According to RPA, on RPBE's structures, the (100) surface of Ti7TaC8 in Fm-3m has a CO adsorption energy E_ads calculated within the random-phase approximation (RPA) of -0.57 eV.

According to the study of doping limits (r²SCAN+rVV10, against HSE06's band edges), K₃BP₂ in C2/c, monoclinic has an EC − EF at the n-type doping limit of -0.13 eV, a p-type doping limit above the VBM of -0.01 eV and a minimum of the electron and hole doping limits of -0.13 eV.

At the r2SCAN level, AlRu₄Ge₃ in R3, rhombohedral shows a bulk elastic modulus of 201 GPa.

According to r2SCAN, the (0001) surface of CaCuSb in P63/mmc has a surface energy of 0.91 J/m².

At the r2SCAN level, NiScP in Pnma, orthorhombic shows a γ (most stable face and termination) of 1.40 J/m² and a work function Φ for the most stable facet and termination of 3.77 eV.

According to r2SCAN, HfSbH in P-6m2 has a bulk elastic modulus of 118 GPa.

At the r²SCAN+rVV10 level, silver monoiodide (AgI) in F4̄3m, cubic shows a m*_DOS,e of 0.20 mₑ, a density of states effective mass of holes mdh of 2.15 mₑ, a smallest splitting between the lowest and next conduction bands near the conduction band minimum of 4.36 eV, an electron effective mass in the lightest direction of 0.21 mₑ, a largest principal value of the conduction-band effective mass tensor of 0.21 mₑ and an energy of the lowest opposite-spin conduction state above the conduction band minimum of 0.00 eV. Experimentally, AgI (phase not stated) has an electron mass of 0.53 m_e (weighted average over directions).

According to r2SCAN, the (0001) surface of Ni2HfSb in P63/mmc (no spin) (remark: perhaps lowered by a distortion) has a surface energy of 0.70 J/m².